According to r2SCAN+rVV10, trigonal Pt2S2Se4Ti (space group P3m1) has a heat of formation of -0.77 eV atom⁻¹.

According to r²SCAN, trigonal MoNb4Ta (space group P-3m1) has a bulk resistivity × MFP, c direction of 5.826 10⁻¹⁶ Ω m².